Simulation summary

At the HSE06 + one-dimensional multiphonon theory level, a sulfur dopant on an oxygen site complexed with an oxygen vacancy defect in beta-Ga₂O₃ [C2/m] (O sites: CN = 3 to Ga, d_avg = 1.91 Å, and CN = 3 to Ga, d_avg = 1.91 Å, M = 1 μB (q = +1), 0 μB (q = 0), metastable at q = 0) (remark: one charge is never the lowest (negative U); near or past the s-wave limit, so it only shows fast capture; such values missed their lab check badly, and real capture can be far faster) shows a direct multiphonon capture cross-section at 300 K (electron capture at charge +1) of 4.1e-12 cm², a direct multiphonon capture cross-section at 150 K (electron capture at charge +1) of 8.9e-12 cm², a direct multiphonon capture cross-section at 450 K (electron capture at charge +1) of 2.4e-12 cm², a direct multiphonon capture coefficient at 300 K (electron capture at charge +1) of 9.1e-05 cm³/s and an activation energy of the capture cross-section near 300 K (electron capture at charge +1) of -0.03 eV.

At the DD-r2SCAN + one-dimensional multiphonon theory with HSE06 coupling level, a magnesium dopant on a hafnium site complexed with an oxygen vacancy defect in ordered Hf₀.₅Zr₀.₅O₂ [Pc] (O site, CN = 2 Hf + 1 Zr, ⟨d⟩ = 2.11 Å, M = 0 μB (q = 0) and 1 μB (q = -1)) (remark: from an extrapolated curve; near or past the s-wave limit, so it only shows fast capture; such values missed their lab check badly, and real capture can be far faster) shows a direct multiphonon capture cross-section at 300 K (electron capture at charge 0) of 9.7e-15 cm².